First-principles data

| compound | system | functional | remark | result |
|---|---|---|---|---|
| N/Al3Ti(110) adlayer system with atomic N on the Al termination | 1.4 nm² of surface per periodic cell | r²SCAN+rVV10//rev-vdW-DF2 | not checked against measurements | E_f per adsorbate at 0.7 nm⁻² (average, referenced to N2(g)) -1.39 eV |
| (CH3)3CN overlayer on tetragonal MoSi2(110) (mixed Mo/Si termination) | 1.25 nm² of surface per periodic cell | optB88-vdW//rev-vdW-DF2 | not checked against measurements | average formation energy per adsorbate at a coverage of 0.8 nm⁻², relative to gas-phase CH4, NH3 and H2 1.13 eV; average formation energy per adsorbate at a coverage of 1.6 nm⁻², relative to gas-phase CH4, NH3 and H2 1.25 eV; average formation energy per adsorbate at a coverage of 2.4 nm⁻², relative to gas-phase CH4, NH3 and H2 1.34 eV; average formation energy per adsorbate at a coverage of 3.2 nm⁻², relative to gas-phase CH4, NH3 and H2 1.52 eV |
| an adlayer of Cp on Al-terminated Al3Ta(110) | 1.4 nm² cell | rev-vdW-DF2 | not checked against measurements; a forced packing, past saturation | mean energy of formation per adsorbate from CH4(g) and H2(g) at 5.0 per nm² 5.95 eV |
| adlayer of MoCp on Mo(111) | 1.55 nm² of surface per periodic cell | rev-vdW-DF2 | not checked against measurements | average formation energy per adsorbate with respect to solid Mo, CH4 gas and H2 gas, 0.6 adsorbates/nm² 3.34 eV; average formation energy per adsorbate with respect to solid Mo, CH4 gas and H2 gas, 1.3 adsorbates/nm² 3.38 eV; average formation energy per adsorbate with respect to solid Mo, CH4 gas and H2 gas, 1.9 adsorbates/nm² 3.49 eV; average formation energy per adsorbate with respect to solid Mo, CH4 gas and H2 gas, 2.6 adsorbates/nm² 3.54 eV; average formation energy per adsorbate with respect to solid Mo, CH4 gas and H2 gas, 3.2 adsorbates/nm² 3.85 eV; average formation energy per adsorbate with respect to solid Mo, CH4 gas and H2 gas, 3.9 adsorbates/nm² 4.18 eV |
| Si-terminated (210) surface of TiSi (indexed with b < c < a) with a layer of adsorbed O atoms | 0.97 nm² of surface per periodic cell | rev-vdW-DF2 | not checked against measurements; the surface itself rearranges; at best metastable in rev-vdW-DF2; may be far too high, as forms that rebuild the surface were set aside | E_f per adsorbate at 19.5 nm⁻² (average, referenced to O2(g)) -3.73 eV |
| an adlayer of CH3O on Al/Rh-terminated RhAl(110) | 1.01 nm² cell | r²SCAN+rVV10//rev-vdW-DF2 | not checked against measurements; the surface itself rearranges; at best metastable in rev-vdW-DF2; may be far too high, as forms that rebuild the surface were set aside | average formation energy per adsorbate at a coverage of 12.9 nm⁻², relative to gas-phase CH4, H2O and H2 1.01 eV |
| (CH3)3CN on Si-terminated t-WSi2(112) | 1.66 nm² of surface per periodic cell | RPBE//rev-vdW-DF2 | not checked against measurements; lies above a mixture of thinner and denser layers in rev-vdW-DF2 | average formation energy per adsorbate at a coverage of 3.0 nm⁻², relative to gas-phase CH4, NH3 and H2 4.15 eV |
| adlayer of WCp on W(110) | 1.14 nm² of surface per periodic cell | rev-vdW-DF2 | not checked against measurements | average formation energy per adsorbate with respect to solid W, CH4 gas and H2 gas, 0.9 adsorbates/nm² 4.87 eV; average formation energy per adsorbate with respect to solid W, CH4 gas and H2 gas, 3.5 adsorbates/nm² 4.24 eV; average formation energy per adsorbate with respect to solid W, CH4 gas and H2 gas, 5.3 adsorbates/nm² 5.33 eV |
| an adlayer of CH3O on Al-terminated RuAl(100) | 1.07 nm² cell | rev-vdW-DF2 | not checked against measurements; the surface itself rearranges; at best metastable in rev-vdW-DF2; a forced packing, past saturation | average formation energy per adsorbate at a coverage of 13.0 nm⁻², relative to gas-phase CH4, H2O and H2 0.66 eV |
| Si-terminated TaSi2(10-12) with an adlayer of (CH3)3CN | 2.04 nm² of surface per periodic cell | rev-vdW-DF2 | not checked against measurements | average formation energy per adsorbate at a coverage of 0.5 nm⁻², relative to gas-phase CH4, NH3 and H2 1.52 eV; average formation energy per adsorbate at a coverage of 1.0 nm⁻², relative to gas-phase CH4, NH3 and H2 1.54 eV; average formation energy per adsorbate at a coverage of 1.5 nm⁻², relative to gas-phase CH4, NH3 and H2 1.61 eV; average formation energy per adsorbate at a coverage of 2.0 nm⁻², relative to gas-phase CH4, NH3 and H2 1.62 eV; average formation energy per adsorbate at a coverage of 2.5 nm⁻², relative to gas-phase CH4, NH3 and H2 1.71 eV; average formation energy per adsorbate at a coverage of 2.9 nm⁻², relative to gas-phase CH4, NH3 and H2 1.81 eV |
| adsorbed SiF on the Ni/Si-terminated (111) surface of NiSi | 1.16 nm² of surface per periodic cell | rev-vdW-DF2 | not checked against measurements | average formation energy per adsorbate at a coverage of 0.9 nm⁻², relative to gas-phase HF, SiH4 and H2 -2.05 eV; average formation energy per adsorbate at a coverage of 3.5 nm⁻², relative to gas-phase HF, SiH4 and H2 -1.79 eV; average formation energy per adsorbate at a coverage of 6.9 nm⁻², relative to gas-phase HF, SiH4 and H2 -1.55 eV; average formation energy per adsorbate at a coverage of 8.6 nm⁻², relative to gas-phase HF, SiH4 and H2 -1.49 eV; average formation energy per adsorbate at a coverage of 10.4 nm⁻², relative to gas-phase HF, SiH4 and H2 -1.47 eV; average formation energy per adsorbate at a coverage of 13.0 nm⁻², relative to gas-phase HF, SiH4 and H2 -1.17 eV |
| atomic P adlayer on Rh(111) | 1.01 nm² of surface per periodic cell | r²SCAN+rVV10//rev-vdW-DF2 | the slab's lower magnetic state isn't used | mean energy of formation per adsorbate from PH3(g) and H2(g) at 1.0 per nm² -2.42 eV; mean energy of formation per adsorbate from PH3(g) and H2(g) at 4.0 per nm² -2.37 eV; mean energy of formation per adsorbate from PH3(g) and H2(g) at 6.0 per nm² -2.30 eV; mean energy of formation per adsorbate from PH3(g) and H2(g) at 7.9 per nm² -2.13 eV; mean energy of formation per adsorbate from PH3(g) and H2(g) at 9.9 per nm² -1.82 eV; mean energy of formation per adsorbate from PH3(g) and H2(g) at 11.9 per nm² -1.51 eV |
| (CH3)3CN adlayer on the N-terminated ε-TaN(10-11) surface | 1.96 nm² of surface per periodic cell | RPBE//rev-vdW-DF2 | not checked against measurements; a forced packing, past saturation | average formation energy per adsorbate at a coverage of 4.1 nm⁻², relative to gas-phase CH4, NH3 and H2 3.75 eV |
| CHC adlayer on the Si-terminated HfSi(210) surface (b < c < a) | 1.07 nm² of surface per periodic cell | r²SCAN+rVV10//rev-vdW-DF2 | not checked against measurements | mean energy of formation per adsorbate from CH4(g) and H2(g) at 6.5 per nm² 3.49 eV; mean energy of formation per adsorbate from CH4(g) and H2(g) at 7.5 per nm² 3.55 eV; mean energy of formation per adsorbate from CH4(g) and H2(g) at 8.4 per nm² 3.79 eV |
| Si-terminated PtSi(011) surface with adsorbed F atoms (lattice axes b < a < c) | 1.58 nm² of surface per periodic cell | optB88-vdW//rev-vdW-DF2 | not checked against measurements; lies above a mixture of thinner and denser layers in rev-vdW-DF2; may be far too high, as forms that rebuild the surface were set aside | E_f per adsorbate at 5.7 nm⁻² (average, referenced to F2(g)) -4.41 eV |
| overlayer of N atoms on C49-TiSi2(021) (Si termination, a < c < b) | 1.36 nm² of surface per periodic cell | rev-vdW-DF2 | not checked against measurements | E_f per adsorbate at 0.7 nm⁻² (average, referenced to N2(g)) -1.35 eV; E_f per adsorbate at 2.2 nm⁻² (average, referenced to N2(g)) -1.35 eV; E_f per adsorbate at 3.7 nm⁻² (average, referenced to N2(g)) -1.32 eV; E_f per adsorbate at 5.9 nm⁻² (average, referenced to N2(g)) -1.16 eV |
| atomic Si adlayer on Ni(111) | 0.85 nm² of surface per periodic cell | optB88-vdW//rev-vdW-DF2 | not checked against measurements | mean energy of formation per adsorbate from SiH4(g) and H2(g) at 1.2 per nm² -0.76 eV; mean energy of formation per adsorbate from SiH4(g) and H2(g) at 11.8 per nm² -0.86 eV; mean energy of formation per adsorbate from SiH4(g) and H2(g) at 13.0 per nm² -0.81 eV; mean energy of formation per adsorbate from SiH4(g) and H2(g) at 14.2 per nm² -0.78 eV; mean energy of formation per adsorbate from SiH4(g) and H2(g) at 18.9 per nm² -0.33 eV |
| Al(CH3)-covered Pt(111) | 1.29 nm² of surface per periodic cell | rev-vdW-DF2 | not checked against measurements | average formation energy per adsorbate with respect to solid Al, CH4 gas and H2 gas, 9.3 adsorbates/nm² -1.47 eV; average formation energy per adsorbate with respect to solid Al, CH4 gas and H2 gas, 10.1 adsorbates/nm² -1.31 eV |
| F/NbSi2(10-12) adlayer system with atomic F on the Si termination | 1.53 nm² of surface per periodic cell | RPBE//rev-vdW-DF2 | not checked against measurements; the surface itself rearranges; lies above a mixture of thinner and denser layers in rev-vdW-DF2 | E_f per adsorbate at 5.9 nm⁻² (average, referenced to F2(g)) -3.67 eV |
| I adlayer on the mixed Al/Ni-terminated NiAl(110) surface | 0.94 nm² of surface per periodic cell | RPBE//rev-vdW-DF2 | not checked against measurements | E_f per adsorbate at 1.1 nm⁻² (average, referenced to I2(g)) -1.14 eV; E_f per adsorbate at 2.1 nm⁻² (average, referenced to I2(g)) -1.15 eV; E_f per adsorbate at 3.2 nm⁻² (average, referenced to I2(g)) -1.15 eV; E_f per adsorbate at 4.3 nm⁻² (average, referenced to I2(g)) -1.15 eV; E_f per adsorbate at 5.3 nm⁻² (average, referenced to I2(g)) -1.03 eV; E_f per adsorbate at 6.4 nm⁻² (average, referenced to I2(g)) -0.97 eV |
| adlayer of iPr-amd on Si-terminated NiSi2(111) | 1.54 nm² cell, iPr-amd: N,N'-diisopropylacetamidinate | rev-vdW-DF2 | not checked against measurements | average formation energy per adsorbate at a coverage of 0.7 nm⁻², relative to gas-phase CH4, NH3 and H2 5.37 eV; average formation energy per adsorbate at a coverage of 1.3 nm⁻², relative to gas-phase CH4, NH3 and H2 5.37 eV; average formation energy per adsorbate at a coverage of 2.0 nm⁻², relative to gas-phase CH4, NH3 and H2 5.75 eV; average formation energy per adsorbate at a coverage of 2.6 nm⁻², relative to gas-phase CH4, NH3 and H2 6.04 eV |
| CH2CHCH2 adlayer on Si-terminated MnP-type RhSi(011) (b < a < c) | 1.58 nm² of surface per periodic cell | rev-vdW-DF2 | not checked against measurements | mean energy of formation per adsorbate from CH4(g) and H2(g) at 6.3 per nm² 2.73 eV; mean energy of formation per adsorbate from CH4(g) and H2(g) at 7.6 per nm² 3.08 eV |
| NH2-covered Ru(0001) | 1.02 nm² of surface per periodic cell | rev-vdW-DF2 | - | mean energy of formation per adsorbate from NH3(g) and H2(g) at 1.0 per nm² -0.75 eV; mean energy of formation per adsorbate from NH3(g) and H2(g) at 3.9 per nm² -0.68 eV; mean energy of formation per adsorbate from NH3(g) and H2(g) at 7.9 per nm² -0.67 eV; mean energy of formation per adsorbate from NH3(g) and H2(g) at 9.8 per nm² -0.48 eV; mean energy of formation per adsorbate from NH3(g) and H2(g) at 11.8 per nm² -0.37 eV; mean energy of formation per adsorbate from NH3(g) and H2(g) at 12.8 per nm² -0.21 eV |
| an adlayer of CH3C on Co/Si-terminated CoSi(100) | 1.17 nm² cell | RPBE//rev-vdW-DF2 | not checked against measurements; the surface itself rearranges | mean energy of formation per adsorbate from CH4(g) and H2(g) at 8.5 per nm² 3.29 eV; mean energy of formation per adsorbate from CH4(g) and H2(g) at 10.2 per nm² 3.56 eV |